B1 strontium sulfide
functional: r2SCAN
directionally averaged hole effective mass (harmonic mean): 0.560 m_e